TiVZn6 (#123) / DFT-r2SCAN / formation enthalpy: -0.17 eV per atom